Simulation summary

When boron trapped by the tantalum vacancy in tantalum disilicide (P6_222, no. 180) (B in 4-fold Si coordination) is calculated with r²SCAN, the q_Bader(B) is -2.21 e and the B Bader volume is 13.9 Å³.
When a B atom (in BCl2; bonded to 2 Cl, and to 2 Al of the surface) of the adsorbed product of the step BCl3 → BCl2* + Cl* on bare Al(111) slab (coverage = 0.91/nm2) is calculated with r2SCAN on r2SCAN+rVV10 geometries (remark: the product may have lower forms), the initial-state Bader charge of B (no core hole) is -0.01 e, the QTAIM charge of B in the presence of the core hole, including the hole's charge is -0.80 e and the adsorbate Bader electron gain in the core-hole state (overstates charge transfer) is 1.01.